Compound	Case	Functional	Average N–W bond length over 3 bonds to the defect N [Å]
2H-WS2	N_{S}, 2H phase, experimental lattice constants, charge state 0, C_3v symmetry	RPBE	2.024